{"compound": "monoclinic Al2Ga2PAs2Sb", "space_group": "P2", "method": "GFN1-xTB (tight binding)", "bulk modulus [GPa]": 64}
{"compound": "orthorhombic ZrNiSi2 (zirconium nickel silicide)", "space_group": "Pmn2_1", "method": "SevenNet-0 (machine-learned potential)", "bulk modulus [GPa]": 148}
{"compound": "rhombohedral RbAgC2N2", "space_group": "R-3", "method": "PET-OMat-S (machine-learned potential)", "bulk modulus [GPa]": 10}
{"compound": "rhombohedral In3Ga2P2As3", "space_group": "R3m", "method": "PBEsol", "bulk modulus [GPa]": 64}
{"compound": "cubic ordered AlAs0.75P0.25", "space_group": "P-43m", "method": "PBEsol", "bulk modulus [GPa]": 76}
{"compound": "trigonal Fe-Pt-Ni compound Fe2PtNi9", "space_group": "P-3m1", "method": "PBE", "bulk modulus [GPa]": 200}
{"compound": "Sn2Pb3Ge5", "space_group": "C2", "method": "MACE-MPA-0 (machine-learned potential)", "bulk modulus [GPa]": 35}
{"compound": "In2GaAl2As5", "space_group": "R3m", "method": "PBEsol", "bulk modulus [GPa]": 64}
{"compound": "orthorhombic In2Al2PAs3", "space_group": "Pmm2", "method": "PET-OMat-S (machine-learned potential)", "bulk modulus [GPa]": 60}
{"compound": "trigonal Ga2AlN2As", "space_group": "P3m1", "method": "PET-OMat-S (machine-learned potential)", "bulk modulus [GPa]": 109}
{"compound": "Al3In", "space_group": "Pm-3m", "method": "PBE", "bulk modulus [GPa]": 58}
{"compound": "NaAu2CdGe2", "space_group": "Imm2", "method": "PBEsol", "bulk modulus [GPa]": 72}
{"compound": "tetragonal Ni-Cu-Al compound NiCuAl", "space_group": "I4mm", "method": "MACE-MPA-0 (machine-learned potential)", "bulk modulus [GPa]": 145}
{"compound": "trigonal GaVGe2 (gallium vanadium germanide)", "space_group": "P3m1", "method": "PET-OMat-S (machine-learned potential)", "bulk modulus [GPa]": 60}
{"compound": "orthorhombic Sn2SiGeO8", "space_group": "Immm", "method": "SevenNet-l3i5 (machine-learned potential)", "bulk modulus [GPa]": 207}
{"compound": "NiCu4", "space_group": "R-3m", "method": "MACE-MPA-0 (machine-learned potential)", "bulk modulus [GPa]": 142}
{"compound": "monoclinic Al4GeO8", "space_group": "C2/m", "method": "SevenNet-l3i5 (machine-learned potential)", "bulk modulus [GPa]": 169}
{"compound": "trigonal In2GaAlSb4 (indium gallium aluminum antimonide)", "space_group": "P3m1", "method": "PBEsol", "bulk modulus [GPa]": 47}
{"compound": "Hf5CN4", "space_group": "Immm", "method": "MACE-MPA-0 (machine-learned potential)", "bulk modulus [GPa]": 286}
{"compound": "Cu5Ag3", "space_group": "I4/mmm", "method": "PBEsol", "bulk modulus [GPa]": 144}
{"compound": "monoclinic Ca2Be4AsP3", "space_group": "Cm", "method": "PBE", "bulk modulus [GPa]": 79}
{"compound": "trigonal Mn-Fe-Co compound MnFe2Co", "space_group": "P3m1", "method": "MEAM (force field)", "bulk modulus [GPa]": 176}
{"compound": "SrZn4Cu", "space_group": "Cmmm", "method": "PET-OMAD-S (machine-learned potential)", "bulk modulus [GPa]": 68}
{"compound": "tetragonal LiSrN (lithium strontium nitride)", "space_group": "P4_2/mmc", "method": "PBE", "bulk modulus [GPa]": 54}
{"compound": "HgZn3S2Se2", "space_group": "Amm2", "method": "PET-OMat-S (machine-learned potential)", "bulk modulus [GPa]": 56}
{"compound": "monoclinic MgCd2ZnSO3", "space_group": "Pm", "method": "PBE", "bulk modulus [GPa]": 77}
{"compound": "cubic Cs2CaHgF6 (cesium calcium mercury fluoride)", "space_group": "Fm-3m", "method": "PBE", "bulk modulus [GPa]": 49}
{"compound": "monoclinic ScInGaN3 (scandium indium gallium nitride)", "space_group": "P2_1/m", "method": "PET-OMAD-S (machine-learned potential)", "bulk modulus [GPa]": 196}
{"compound": "orthorhombic Fe-Co-Ni-Sn compound Fe3Co2NiSn6", "space_group": "Cmmm", "method": "MACE-MPA-0 (machine-learned potential)", "bulk modulus [GPa]": 116}
{"compound": "monoclinic AlInGa2Sb2As2", "space_group": "Pm", "method": "PET-MAD-S 1.6 (machine-learned potential)", "bulk modulus [GPa]": 54}
{"compound": "tetragonal TaNbP2O10", "space_group": "P4mm", "method": "r2SCAN", "bulk modulus [GPa]": 127}
{"compound": "coloradoite (HgTe)", "experimental value": "bulk modulus = 42.3 GPa (zincblende)", "method": "PBEsol", "bulk modulus [GPa]": 42}